Simulation summary

We ran SevenNet-0 (machine-learned potential) on BaCuS2 (P4/mmm) and found that its mean atomic volume is 25 Å3/atom.
When a neutral arsenic-site vacancy (VAs) (next to 4 Al) in GaAl3N2As2 (P3m1) (32-atom supercell) is calculated with MN15-L, the DOS within ~0.4 eV of EF is 0.108 states/eV per atom.
When a neutral Mg vacancy (site 1 of 2) in Mg2CdZn3O6 (Pm) (24-atom cell) is calculated with DFT-PBEsol (remark: doubtful: the moment doesn't fit the electron count, so bands are partly filled on this k-mesh), the theoretical largest gap near EF is 0.975 eV and the theoretical E_gap (HOMO-LUMO) is 0.000 eV.
When a (010) slab of InGa4As4Sb (Cm) (4.1 Å thick) is calculated with DFT (LDA), the CBM depth below vacuum is 3.8 eV.
We ran DFT-PBEsol on a (11-20) slab of Ni2In2Bi (P3m1) (6.6 Å thick) and found that its theoretical energy band gap is 0.0 eV.
We ran AM05 on NaCaNi4In4 (P-1) (remark: doubtful: it includes the strain energy of another functional's geometry) and found that its E_f is -0.1 eV per atom.
We ran HSEsol on a sheet of Po3Bi2 (R-3m) (1 layer) and found that its theoretical direct band gap is 0.990 eV.
When TiRhCoIn (I-4m2) is calculated with DFT (r2SCAN), the DOS within ~0.4 eV of EF is 0.359 states/eV per atom and the maximum atom-resolved spin moment is 1.487 Bohr magnetons.
We ran mBEEF on ZrNbCo4 (F-43m) (remark: doubtful: it includes the strain energy of another functional's geometry) and found that its E_f is -0.2 eV per atom.
We ran DFT (r2SCAN) on Ca6NiRhCu2 (Pm) and found that its mean atomic volume is 25 Å3/atom.
When a bismuth-for-vanadium substitution (Bi_{V}) in a sheet of TiV2Se6 (1 in every 6 substituted) is calculated with HISS (remark: doubtful: this k-mesh is coarse for a metal), the work function is 5.8 eV.
When a neutral S vacancy (site 4 of 7) in CdZn7S7Se (P3m1) (48-atom cell, from the pure elements) is calculated with hybrid DFT (HSE06), the formation energy E_f is 4.1 eV.
We ran DFT-PBEsol on a thin film exposing the (11-20) face of Mg2Pd3Sb (thickness: approx. 9 Å, indexing: ordered cell, substitution: Ca for outermost Mg) and found that its work function is 2.9 eV.
We ran DFT (r2SCAN) on a neutral gallium-site vacancy (VGa) (site 3 of 4) in Ga4Al3P4As3 (Imm2) (28-atom supercell) and found that its average outward displacement of the defect's nearest neighbors is -0.081 angstrom and its maximum displacement of a host atom from its unrelaxed position is 0.115 angstrom.
When a silicon-for-gallium substitution (SiGa) in Na3GaI4 (I4/mmm) (1 in every 4 substituted) is calculated with HISS, the theoretical E_gap (HOMO-LUMO) is 0.000 eV.
When a (101) slab of MgTa4Rh5 (P4/mmm) (11.4 Å thick) is calculated with DFT-PBEsol, the work function is 4.2 eV.
We ran vdW-DF2 on YAuBi2 (P4/mmm) and found that its DOS within ~0.4 eV of EF is 0.509 states/eV per atom.
We ran r2SCAN+SOC on the (100) surface of Pt7Ag5 (P2/m) (11.9 Å film) and found that its work function is 5.2 eV.
We ran DFT-PBEsol on an indium-for-germanium substitution (InGe) in Cs2GeSb2 (C2/c) (1 in every 6 substituted) and found that its theoretical largest gap near EF is 0.445 eV and its theoretical E_gap (HOMO-LUMO) is 0.000 eV.
We ran HSE12 on a neutral sodium-on-potassium antisite defect (NaK) in KNa2PO3S (Cm) (32-atom supercell) and found that its theoretical largest gap near EF is 5.551 eV and its theoretical E_gap (HOMO-LUMO) is 5.551 eV.
When a molybdenum-for-aluminum substitution (MoAl) in 3C-aluminium nitride (1 in every 16 substituted) is calculated with DFT (LDA) (remark: doubtful: it includes the strain energy of another functional's geometry), the substitutional energy is 5.8 eV.
When an indium-for-aluminum substitution (InAl) (site 1 of 3) in TiAl5 (C2/m) (1 in every 30 substituted) is calculated with DFT (r2SCAN), the substitutional energy is 0.8 eV.
We ran hybrid DFT (HSE06) on V substituting for Ti in Ti2Nb3Ge3 (P63/mcm) (1 in 8) (remark: doubtful: the cells may differ in a second way, such as a distortion that only some of them made, so their differences needn't come from the stated change) and found that its DOS within ~0.4 eV of EF is 0.540 states/eV per atom.
When a (010) slab of Hf3WC4 (C2/m) (8.0 Å thick) is calculated with HISS, the work function is 3.4 eV.
We ran DFT-PBEsol on Ga substituting for Hg in HgGeSe (P3m1) (25% Ga) and found that its DOS within ~0.4 eV of EF is 0.299 states/eV per atom.
When SrAgVTe3 (P2_1/m) is calculated with r2SCAN+rVV10 (remark: doubtful: it includes the strain energy of another functional's geometry), the E_f is -0.9 eV per atom.
When InBiTe2 (R-3m) is calculated with DFT-PBEsol (remark: without LO-TO splitting), the highest Γ-point phonon frequency is 105 cm-1.
When GaAl2B2P2N3 (Cm) is calculated with TM, the DOS within ~0.4 eV of EF is 0.052 states/eV per atom.
When the (001) surface of SrZnGa2 (Cmcm) (10.1 Å film) is calculated with r2SCAN+D3(BJ), the DOS within ~0.2 eV of EF is 0.622 states/eV per atom.
We ran DFT-PBEsol on RbICl (P-1) and found that its theoretical largest gap near EF is 1.933 eV and its theoretical E_gap (HOMO-LUMO) is 1.933 eV.
When Bi2Sb4STe8 (Cm) is calculated with r2SCAN+rVV10, the direction-averaged hole mass mh (harmonic mean) is 0.135 m0.
When an arsenic-for-tellurium substitution (AsTe) in MgCu2GeTe4 (I-42m) (dopant: As, 25%) is calculated with r2SCAN+rVV10, the theoretical largest gap near EF is 0.323 eV and the theoretical E_gap (HOMO-LUMO) is 0.000 eV.